[r²SCAN] CaPbZr2O6(110) surface (P1, no. 1): surface energy γ = 1.2 J/m^2
[r²SCAN] Sr2BiVO6 (Cmc21), (010) surface: surface energy γ = 0.6 J/m^2
[r²SCAN] Fe5C2 (C2/c), (111) surface: surface energy γ = 2.3 J/m^2
[r²SCAN] NiVTe2(010) surface (Pmna, no. 53): surface energy γ = 0.0 J/m^2
[r²SCAN] orthorhombic MgSnN2(110) surface (remark: may be polar): surface energy γ = 1.8 J/m^2
[r²SCAN] SmCuSb2(201) surface (P4/nmm, no. 129): surface energy γ = 0.9 J/m^2
[r²SCAN] D022 TiAl3(101) surface: surface energy γ = 1.9 J/m^2
[r²SCAN] Cu4AuAl(001) surface (C2/m, no. 12): surface energy γ = 1.6 J/m^2
[r2SCAN+U] CaMg6MnO8(201) surface (P4/mmm, no. 123): surface energy γ = 1.1 J/m^2
[r²SCAN] V5C2(132) surface (P-1, no. 2): surface energy γ = 3.1 J/m^2
[r2SCAN+rVV10] SrMgIn2(001) surface (Pnma, no. 62): surface energy γ = 0.8 J/m^2
[r²SCAN] InN(21-30) surface: surface energy γ = 1.5 J/m^2
[r²SCAN] Hf2AlGe3(104) surface (Amm2, no. 38): surface energy γ = 1.6 J/m^2
[r2SCAN+rVV10] 2H-LiNbSe2 (P63/mmc), (0001) surface: surface energy γ = 0.7 J/m^2
[r²SCAN] Hf5N4(10-17) surface (R-3m, no. 166): surface energy γ = 1.7 J/m^2
[r2SCAN+rVV10] Hg4SeS3 (Pmn21), (100) surface: surface energy γ = 0.3 J/m^2